First-principles data

The (001) face of Cu3Co(PO4)4 [No. 6] (outermost layer O, subsurface P and O) was studied in r²SCAN (remark: The work function lies outside the usual range, so it may be wrong), where its mean surface excess energy per unit area equals 0.75 J m-2 and its mean tensile surface stress τ (in-plane average) equals 1.2 N/m.

The (001) face of Cu3AsSe3S [No. 8] (outermost layer half a layer of Se, subsurface CuAs and, on the other side, outermost layer half a layer of Se, subsurface 2 Cu) was studied in r²SCAN, where its mean surface excess energy per unit area equals 0.45 J m-2 and its mean tensile surface stress τ (in-plane average) equals 0.5 N/m.

The (101) surface of SrIn4 [I4/mmm] (ending in Sr over In and, on the other side, ending in In over In and In) was studied in r²SCAN, where its mean surface excess energy per unit area equals 0.57 J m-2 and its mean tensile surface stress τ (in-plane average) equals 0.8 N/m.

The (110) face of Na3SbO3 [No. 217] (outermost layer Na, subsurface O and Sb and, on the other side, outermost layer 2 Na, subsurface 2 O) was studied in r²SCAN, where its mean surface excess energy per unit area equals 0.48 J m-2, its height of occupied surface states above the valence-band maximum (VBM) equals 0.15 eV, its surface LUMO depth below the bulk conduction band minimum equals 0.47 eV and its mean tensile surface stress τ (in-plane average) equals 0.0 N/m.